unsupported (001) nanosheet comprising 5 cationic layers of antipolar Pbca-HfO2, Miller indices referred to a 10.0 × 5.2 × 5.0 Å cell, clean surface; r2SCAN+rVV10 (remark: not checked against measurements); mean interplanar spacing of cation planes 1 and 2 over both film surfaces, indexed from each surface inwards: 2.274 Å; mean interplanar spacing of cation planes 2 and 3 over both film surfaces, indexed from each surface inwards: 2.568 Å